DFT results

crystal; symmetry; functional; elastic tensor component C45 [GPa]; elastic tensor component C46 [GPa]; elastic tensor component C56 [GPa]
C30H22N4O8; P-1; r2SCAN+rVV10; -7.3; 1.9; -3.6